Simulation summary

[PBE0-D3(BJ)//ωB97X-D3(BJ)] gas-phase DEA reaction RuFCl2 + e⁻ → RuCl2⁻ + F (remark: not checked against measurements): thermodynamic energy threshold E_thr at 0 K = 0.79 eV
[PW6B95-D3(BJ)//ωB97X-D3(BJ)] gas-phase ligand exchange Ru(C2H5)Cp(CO)2 + AlH(CH3)2 → RuHCp(CO)2 + Al(C2H5)(CH3)2 (remark: not checked against measurements): 298 K activation enthalpy for the singlet channel measured from the separated-reactant asymptote = 94.1 kJ/mol
[rev-vdW-DF2//r²SCAN+rVV10] SiOCH, modeled as methylated amorphous SiO2 with 2.8 Si-CH3 and 1.4 OH per nm², H2 adsorbed on a full inhibitor layer of octylphosphonic acid (bound by OctPO3H2 + OH* → PC8H18O3* + H2O; 0.7 per nm²), simulation cell cross-section 1.45 nm² (remark: r2SCAN+rVV10 missed its lab check on layers' densities and losses; one patch of a glass that a learned potential made; the slab may have a lower form): molecular ΔE_ads (negative for binding) = -0.11 eV
[transition-state theory on r²SCAN+rVV10 (no better than guessing on published processes)] TiN(111), with a full layer of O in the places of the next N, and H on one O in three versus amorphous SiO2 with 4.1 OH per nm², initial uptake of (ethylcyclopentadienyl)(pyrrolyl)ruthenium with no inhibitor, precursor at 10 Pa (remark: this method missed its lab check on sticking probabilities; first steps on ideal surfaces, not a film's selectivity; one patch of a glass that a learned potential made; the limits are for a further step that takes 1 s or no time; the slab has a lower form; this approach missed its lab check on selectivity; uptake on SiO2 is rough; uptake on oxidised TiN may be too high): lower-bound estimate of the decadic logarithm of the uptake-rate ratio of oxidised TiN to SiO2 at 150 °C = -9.0, upper end of the estimated range of log10 of the oxidized TiN to SiO2 uptake rate ratio at 150 °C = 7.1
[ωB97M-V/SMD//B3LYP-D4 with no outer waters] [Zn(H2P2O7)(H2O)4] dissolved in water, octahedral, singlet, ligand bound by 2 phosphoryl O, protonated at phosphoryl O ×2; ligand, in any protonation state: pyrophosphate: intrinsic atomic orbital (IAO) charge of the Zn atom = 1.57 e, intrinsic atomic orbital (IAO) charge of the H2P2O7 ligand = -1.77 e, IAO charge per coordinated H2O (avg.) = 0.05 e, max q_IAO(H) = 0.443 e
[ωB97M-V/SMD//B3LYP-D4] first Si-N hydrolysis intermediate (silicon nitride cluster model Si(NH2)3-N(SiH3)2, H2SO4-assisted, aqueous), 3 further explicit waters, etchant at 1 mol/L, its parts already together, associative path; at this point: adduct: Wiberg bond index (WBI) for the Si-N bond to the departing group = 0.75, IAO atomic charge at the Si centre = 1.72 e, IAO charge on the leaving N = -1.33 e, WBI of the newly formed Si–O bond = 0.43
[PBE0-D3(BJ)//ωB97X-D3(BJ)] gas-phase ion-pair formation e⁻ + CuCl(NMe3) → Cu(NMe3)⁺ + Cl⁻ + e⁻ (remark: not checked against measurements): thermodynamic energy threshold E_thr at 0 K = 7.00 eV
[PBEsol] isolated Cu adatom on Mo(100) (remark: the same calculation in r2SCAN+rVV10 missed its lab check on barriers): activation energy for adatom hopping along the easiest direction = 0.827 eV, activation energy for adatom hopping in the second easiest direction = 0.881 eV
[PBE0-D3(BJ)//ωB97X-D3(BJ)] the gas-phase dissociative ionization e⁻ + AlH2(CF3) → AlH2⁺ + CF3 + 2 e⁻ (remark: not checked against measurements): thermodynamic energy threshold E_thr at 0 K = 10.37 eV
[r²SCAN+rVV10] a-Al2O3 (7.2 OH/nm²), benzotriazole adsorbed, simulation cell cross-section 1.11 nm² (remark: includes a surface proton's move; one patch of a glass that a learned potential made; the slab has a lower form): minimum interatomic distance between N of the adsorbed molecule and Al of the substrate surface = 2.05 Å, minimum interatomic distance between H of the adsorbed molecule and O of the substrate surface = 1.77 Å, percentage elongation of the most stretched N-H bond of the adsorbate = 4 %, Bader charge of the adsorbate = -0.03 e
[rev-vdW-DF2] reaction TiCpCl2* → TiCpCl* + Cl* on Al-terminated γ-TiAl(110): Ti-Cl bond length in the transition state (breaking bond) = 3.20 Å, transition-state imaginary-mode wavenumber with immobile slab atoms, sign dropped = 87 cm-1, net atomic Bader charges summed over the adsorbate in the transition state = -0.95 e, ZPE(TS) − ZPE(reactant state) = -0.02 eV
[optB86b-vdW on r²SCAN geometries] NbC (niobium carbide) (Fm-3m), cobalt diffusion via vacancies, replacing carbon, with a carbon-site vacancy as its partner (remark: the same calculation in r2SCAN missed its lab check): diffusion activation energy at constant vacancy concentration = 2.37 eV
[r2SCAN] wurtzite Al0.83Sc0.17N with Y on 12.5% of the cation sites, stress-free, one quasi-random Al34Sc8Y6N48 cell, uniform polarization reversal through the layered hexagonal structure (remark: the same calculation in r2SCAN+rVV10 missed its lab check; real films switch at far lower fields): intrinsic coercive field from the maximum slope of the switching path, forward = 18.8 MV/cm, backward intrinsic coercive field (maximum-slope estimate from the switching path) = 20.6 MV/cm
[ωB97X-D3(BJ)] gas-phase reaction SiCl(CH3)3 + Si(NH2)4 → Si(CH3)3(NH2) + SiCl(NH2)3, second reactant: a molecular model of an amino group; surface modeled: silicon nitride: singlet TS entropy with respect to the isolated reactants (step 2 of 2, 298 K, 1 bar) = -171.1 J/(mol K), ΔZPVE (TS minus isolated reactants, singlet PES, step 2 of 2) = 9.4 kJ/mol
[ωB97M-V without VV10//ωB97X-D3(BJ)] gaseous GeH3(NEt2), name: (diethylamino)germane: permanent dipole moment = 0.66 D
[transition-state theory on rev-vdW-DF2//r²SCAN+rVV10 (no better than guessing on published processes)] bare Mo(110) versus methylated amorphous SiO2 (a model of SiOCH), with 2.8 Si-CH3 and 1.4 OH per nm², initial uptake of tricarbonyl(trimethylenemethane)ruthenium after the inhibitor bis(dimethylamino)dimethylsilane (100 Pa; a layer with a one-molecule gap in each cell wherever it stays, which leaves SiOCH with none), precursor pressure at the surface 10 Pa (remark: this method missed its lab check on sticking probabilities; first steps on ideal surfaces, not a film's selectivity; one patch of a glass that a learned potential made; the limits are for a further step that takes 1 s or no time; the slab may have a lower form; this approach missed its lab check on selectivity; uptake on Mo(110) may be too high; uptake on SiOCH may be too low): lower limit of the common logarithm of the Mo(110)-to-SiOCH uptake-rate ratio at 250 °C = 9.9, lower limit of the common logarithm of the Mo(110)-to-SiOCH uptake-rate ratio at 350 °C = 9.0, upper limit of the log10 uptake-rate ratio Mo(110)/SiOCH at 250 °C = 12.3, upper limit of the log10 uptake-rate ratio Mo(110)/SiOCH at 350 °C = 13.1
[LAK on r²SCAN geometries] amorphous In-Zn oxide (In:Zn = 1:3), Zn atom (neighbours O at 1.89, 1.93, 1.95 and 1.95 Å; nearest metal Zn at 2.73 Å; 4.03 Å from the defect) at interstitial H (charge 0; as H on metal; nearest metals Zn at 1.7 Å, Zn at 2.0 Å, Zn at 2.2 Å, Zn at 2.7 Å and Zn at 2.8 Å) (remark: a learned potential made the glass; the structure isn't a minimum in HSE06; the isotropic part lacks core polarization; this form is never the stable one in HSE06): Fermi contact term a_iso for ⁶⁷Zn = 3.1 MHz, principal ⁶⁷Zn hyperfine coupling constant of smallest magnitude = 0.9 MHz, intermediate-magnitude principal value of the ⁶⁷Zn hyperfine tensor = 2.1 MHz, principal value of A(⁶⁷Zn) with the largest magnitude = 6.4 MHz
[r²SCAN+rVV10] a single Mo adatom on Ta(110) with Ru in a quarter of its top layer (remark: this method missed its lab check on metal adatoms; a lower site may have been missed; the added element's arrangement is assumed): adsorption energy referenced to the isolated gas-phase atom (negative if bound) = -4.798 eV
[transition-state theory on r²SCAN+rVV10] a-TiO2 (4.1 OH/nm²), MoCl5 adsorbed on a full inhibitor layer of butylphosphonic acid (bound by BuPO3H2 + OH* → PC4H10O3* + H2O; 3.4 per nm²), A = 1.46 nm², P = 10 Pa (remark: not checked against measurements; one patch of a glass that a learned potential made; with estimated vibrations): common logarithm of the fraction of sites occupied by the intact molecule at equilibrium at 400 °C, disregarding reactions = -8.0
[HSE06 on r²SCAN+rVV10 geometries] unsupported (001) nanosheet comprising 2 cationic layers of t-ZrO2 (P42/nmc), indices referred to a 3.6 × 3.6 × 5.2 Å cell, in-plane lattice parameters optimized, as-cut areas used, clean surfaces (remark: this method missed its lab check; the k-mesh can miss a band edge): ionisation energy I from bulk E_v (mean of top and bottom faces) = 8.66 eV
[ωB97X-D3(BJ)] gaseous MoH2Cl2⁻, quartet, anion of: dichlorodihydridomolybdenum: ZPE = 0.355 eV, harmonic frequency of the softest vibrational mode = 80 cm-1, ω_max (harmonic) = 1891 cm-1
[r²SCAN+rVV10] isolated slab with 3 metal-atom layers built from bulk P21/c HfO2 in the (111) orientation, H2O coverage of 4 per 49 Å² on each side (remark: not checked against measurements): cation-plane spacing d(1–2), numbered from the outermost plane, mean of top and bottom = 2.819 Å
[r²SCAN+rVV10 on rescaled PBEsol geometries] WSi2 (tungsten disilicide), (3 2 -1) surface plane, C11b structure, unreconstructed, vicinal to (110), second lowest-energy edge termination in PBEsol at midway chemical potentials, whose least coordinated atom is Si with 5 neighbours, with 1 more Si atom per period than the crystal and its terraces would have (remark: not checked against measurements): surface energy γ (chemical potentials midway between the pure elements' limits) = 2.84 J m-2
[r2SCAN] amorphous In-Ga mixed oxide with a molar In-to-Ga ratio of 1:5, H atom (neighbours Ga at 2.13 Å (which has 4 O), Ga at 2.17 Å (4 O); nearest O at 1.93 and 2.25 Å) with the most spin in its sphere at interstitial H (charge 0; as H on metal; nearest metals Ga at 2.1 Å, Ga at 2.2 Å, Ga at 2.9 Å, Ga at 2.9 Å and In at 3.1 Å) (remark: a learned potential made the glass; the structure isn't a minimum in HSE06; this form is never the stable one in HSE06): ¹H isotropic hyperfine parameter a = 1114 MHz, principal value of A(¹H) with the smallest magnitude = 1106 MHz, second-strongest principal hyperfine coupling to the hydrogen-1 nucleus = 1113 MHz, strongest principal hyperfine coupling to the hydrogen-1 nucleus = 1121 MHz